Simulation summary

When the (100) surface of ScSbO4 (I41md) is calculated with r2SCAN meta-GGA, the ionization potential is 7.63 eV.
We ran r2SCAN+rVV10 on tetragonal InSn₂Sb (I4̄2d) and found that its volume per atom is 35.2 Å^3/atom.
When trigonal Mn₂TiO₆ (P3̄1m) is calculated with r2SCAN+U, the crystal density is 4.92 g cm⁻³ and the formation energy with respect to competing phases is 27 meV atom⁻¹.
When the (101̄2) hexagonal Ta₅Nb₂ surface (P6/mmm) is calculated with r2SCAN meta-GGA, the γ_surf is 2.43 J m-2.
When Zr9Ru (P4/m) is calculated with r2SCAN meta-GGA, the ratio of the second-largest to the largest principal plasma energy is 0.64, the solar-weighted absorptance of a planar surface is 37 %, the daylight transmittance at a film thickness of 10 nm is 24 %, the LSPR quality factor −ε′/ε″ (λ = 633 nm) is 0.16, the reflectance at 633 nm is 55 % and the reflectance contrast between polarisations at 633 nm is 1 points.
We ran DFT (PBEsol) on cubic PaGe (Fm3̄m) and found that its crystal density is 10.45 g cm⁻³, its formation energy with respect to competing phases is 131 meV atom⁻¹ and its electronic DOS g(EF) is 1.44 per eV per atom.
When orthorhombic NaAgSb₂ (P2₁2₁2₁) is calculated with r2SCAN meta-GGA, the κ_lat along the a axis at 300 K from the phonon Boltzmann equation in r2SCAN is 0.70 W/(m·K), the κL along b at 300 K (r2SCAN, phonon BTE) is 0.55 W/(m·K), the lattice thermal conductivity along [001] at 300 K obtained by solving the BTE with r2SCAN force constants is 0.70 W/(m·K), the MFP below which phonons contribute 50% of κ_lat at 300 K (r²SCAN, BTE) is 19.4 nm, the isotopically pure average lattice thermal conductivity at 300 K (r2SCAN, BTE) is 0.65 W/(m·K) and the τ_4ph⁻¹/τ_tot⁻¹ for heat-carrying modes (r2SCAN-BTE, T = 300 K) is 16.3 %.
We ran derived from AMSET without the carriers' screening of phonons (r2SCAN's bands fitted to HSE06's, with spin-orbit coupling), and from the phonons' Boltzmann equation (r2SCAN+rVV10) on triclinic LaIr₄Sn₂GeSb₉ (P1) (temperature: 300, bands: hse06, carriers: electrons, doping: 19) and found that its peak n-type ZT at 300 K with the calculated lattice thermal conductivity is 0.23.
When cubic ScNiAs (F4̄3m) (carriers: holes) is calculated with PBEsol, with HSE06's band energies, the μh (best axis, full matrix elements) is 670 cm2/V·s, the p-type weighted mobility μp(md*/m0)^(3/2) is 280 cm2/V·s, the momentum relaxation time τm for holes is 140 fs, the absolute value of the Seebeck coefficient S at p = 10¹⁸ cm⁻³ (p-type, same model) is 380 μV K⁻¹, the percentage of hole resistivity due to acoustic phonon scattering (rounded to the nearest 5%) is 15 % and the valence-band DOS mass m*_DOS based on HSE06 band energies is 0.55 mₑ.
When monoclinic Bi₃AsTe₃ (P2₁/m) is calculated with r2SCAN+rVV10, the magnetic moment is 0.00 μB/atom.
We ran r2SCAN meta-GGA on rhombohedral Ag₂GaAl₂ (R3̄m) and found that its volume per atom is 16.6 Å^3/atom.
When trigonal Si₈BC₈P (P3m1) is calculated with HSE06 with spin-orbit coupling where it matters, at 300 K, the hole density-of-states effective mass (HSE06) is 1.00 mₑ.
We ran r2SCAN meta-GGA on rutile SnO₂ (temperature: 300) and found that its κL along the highest-κ direction at 300 K (r2SCAN, BTE) is 59.81 W/(m·K), its isotopically pure average lattice thermal conductivity at 300 K (r2SCAN, BTE) is 48.69 W/(m·K), its τ_4ph⁻¹/τ_tot⁻¹ for heat-carrying modes (r2SCAN-BTE, T = 300 K) is 3.9 %, its MFP below which phonons contribute 50% of κ_lat at 300 K (r²SCAN, BTE) is 80.1 nm, its κ_lat along the a axis at 300 K from the phonon Boltzmann equation in r2SCAN is 39.21 W/(m·K) and its κL along b at 300 K (r2SCAN, phonon BTE) is 39.21 W/(m·K). Experimentally, it has a thermal conductivity of 55 W/(m K) (rutile, in the basal plane).
When hexagonal ordered W₀.₅Mo₀.₅Se₂ (P6̄m2) (carriers: holes) is calculated with HSE06 hybrid DFT, the minimum effective mass of holes over all directions at the HSE06 level is 0.67 mₑ, the maximum effective mass of holes over all directions with the HSE06 hybrid functional is 1.02 mₑ, the assured hole density-of-states effective mass (HSE06) is 0.76 mₑ, the Nv*K* for holes (HSE06) is 1.0, the assured valence-band Fermi surface complexity factor Nv*K* from HSE06 is 1.0 and the minimum vertical separation between the two highest valence bands near the VBM (HSE06) is 0.36 eV.
We ran r2SCAN meta-GGA on rhombohedral LuHfN₂ (R3̄m) and found that its volume per atom is 12.3 Å^3/atom.
We ran r2SCAN+rVV10 on tetragonal AgZn₂GaTe₄ (I4̄2m) and found that its volume per atom is 29.2 Å^3/atom.